First-principles data

## Ti<sub>3</sub>TaP<sub>4</sub> (space group C2, No. 5), P = 12 GPa
PET-OMat-S (machine-learned potential) results
V/N: 14.5 Å3/atom

## Ni<sub>2</sub>PdSi<sub>2</sub> (space group I4/mmm, No. 139), P = 6 GPa
DFT (PBEsol) results
V/N: 12.4 Å3/atom

## GaAl<sub>2</sub>P<sub>2</sub>As (space group Imm2, No. 44)
DFT-LDA results
V/N: 20.8 Å3/atom

## SnCu<sub>6</sub> (space group R-3m, No. 166)
SG4 results
V/N: 12.9 Å3/atom